DFT results

Crystal	Symmetry	Case	Functional	Remark	Work function [eV]
Sn2RuLa5 (010) surface	Pbam	slab thickness = 18.7 Å	vdW-DF3-opt2	-	3.17
Bi2Ti6N (0001) surface	P-3m1	slab thickness = 9.6 Å	r²SCAN+rVV10+SOC	-	4.01
Ru2Mo	-	(0001)-cut slab, roughly 13 Å in thickness, outermost Ru sites occupied by Fe	HSE12s	doubtful	4.39
AlPtSc (001) surface	Pnma	slab thickness = 7.5 Å	DFT-HSE06	-	3.60
Cs4RuO4	-	(010) film, about 13 Å thick (on the ordered crystal's own axes), with S for the outermost O	DFT-r2SCAN	-	1.58
Al2PtBa (11-20) surface	R3m	slab thickness = 10.9 Å	rMS-RPBEl	-	2.79
ZrAg5	P4/mmm	(110) surface, 8.3 Å film	r²SCAN+SOC	-	3.95
Zr2Ge	-	(100)-cut slab, roughly 8 Å in thickness, outermost Ge sites occupied by Sb	DFT-HSE06	-	3.73
GaFe5 (100) surface	C2/m	slab thickness = 6.9 Å	DFT-HSE06	-	3.88
BiSn2Cu3 (10-10) surface	P63/mmc	slab thickness = 7.3 Å	HISS	doubtful	4.51
ReMo2WSe8	Pm	isolated sheet, 1-layer	TM	-	3.81
Au4TiMg (110) surface	P4/mmm	slab thickness = 4.8 Å	MS1	-	4.60
InAgLaMg (110) surface	F-43m	slab thickness = 5.1 Å	DFT-PBEsol	-	3.36
InHfSc2 (110) surface	P4/mmm	slab thickness = 4.6 Å	r²SCAN+SOC	-	3.72
HfGeTe	-	(100)-cut slab, roughly 10 Å in thickness, outermost Ge sites occupied by Si	vdW-DF3-opt2	-	4.63
Ti6CN2 (001) surface	P42/mnm	slab thickness = 9.1 Å	DFT-PBEsol	-	3.11
L12 Ru3Nb (311) surface	-	slab thickness = 7.0 Å	DFT-PBEsol	-	4.38
Hf3Al2	-	(100) film, about 11 Å thick, with Ga for the outermost Al	DFT-PBEsol	-	3.84
Co2VMg (110) surface	P4/mmm	slab thickness = 6.1 Å	DFT-PBEsol	-	4.45
Ti3TaAl2C2	P3m1	(11-20) surface, 4.6 Å film	optB88-vdW	-	3.86
IrRu (10-10) surface	P-3m1	slab thickness = 7.0 Å	DFT-r2SCAN	-	5.14
RuTa2Sc (010) surface	Immm	slab thickness = 9.0 Å	DFT-HSE06	-	4.49
Sn3GaPt2Ca2 (010) surface	Cm	slab thickness = 6.6 Å	DFT-r2SCAN	-	3.94
Pd3Mg2Sb (10-10) surface	P-3m1	slab thickness = 7.8 Å	DFT (LDA)	-	4.27